DFT results

| formula | space group | system | functional | remark | result | measured |
|---|---|---|---|---|---|---|
| Ta2V2GeSi | P4mm | - | SevenNet-0 (machine-learned potential) | - | E_form -0.51 eV/atom | - |
| EuHCl | P4/nmm | - | HSE06 | - | net spin moment 2.33 Bohr magnetons per atom | - |
| AgPtCu2 | P2/m | 1/1 SL | r2SCAN | - | ρ_calc 12.67 g cm⁻³; ⟨d_NN⟩ 2.652 Å; lattice constant a 4.514 Å; b-axis length 2.786 Å; unit-cell parameter c 4.782 Å; ∠(a, c) of the conventional cell 110.4 ° | - |
| NiAl2 | Fm-3m | - | MACE-MPA-0 (machine-learned potential) | - | aggregate compressional wave velocity V_P 6.562 km/s; polycrystalline transverse sound velocity 3.546 km/s; Debye temperature Θ_D from the average sound velocity 475.6 K | - |
| B4SbAsP2 | Pm | 1/1 SL | MGGAC | - | direction-averaged hole mass m_h (harmonic mean) 0.330 m_0 | - |
| wurtzite magnesium monoxide | - | - | rigid-ion Morse (force field) | - | elastic tensor component C44 40.74 GPa; polycrystalline Poisson's ratio ν (Hill average) 0.388; aggregate compressional wave velocity V_P 7.415 km/s; polycrystalline transverse sound velocity 3.179 km/s; Debye temperature Θ_D from the average sound velocity 466.3 K | MgO (periclase, Fm-3m): longitudinal speed of sound 9.7 km/s (298 K, VRH aggregate from single-crystal moduli), Debye temperature 936 K (from elastic constants, from room-temperature mean sound velocity); MgO (rock salt, Fm-3m): Poisson's ratio 0.184 (293 K, Hill average of single-crystal constants, resonance), transverse speed of sound 6.039 km/s (293 K, Hill average of single-crystal constants, resonance) |
| Sr3CaAg2Sb2 | P-4m2 | - | MACE-MPA-0 (machine-learned potential) | - | G_VRH 15.95 GPa; Hill Young's modulus E_H 40.56 GPa; elastic tensor component C11 50.34 GPa; elastic tensor component C12 22.39 GPa; elastic tensor component C13 16.48 GPa; elastic tensor component C33 55.02 GPa | - |
| CsKGa2Pb2 | P4mm | - | r²SCAN+D3(BJ) | - | density of electronic states g(E) within roughly 0.4 eV on either side of the Fermi level 0.285 states/eV per atom | - |
| Hf3Zr3GeBi2 | P3 | 2/2 SL | GAM | doubtful: it relaxed to a cell whose proportions differ from the given one's by over 8% | E_form -0.19 eV/atom | - |
| FeCo4Pt | Amm2 | - | PBEsol | - | cell volume per atom 11.4 Å^3/atom | - |
| Zn2SiGeP2Sb2 | P1 | 1/1 SL | PBEsol | - | cell volume per atom 23.0 Å^3/atom | - |
| Zr2Cu2SnSiP2 | P-4m2 | - | HISS+SOC | - | calculated band gap 0.00 eV | - |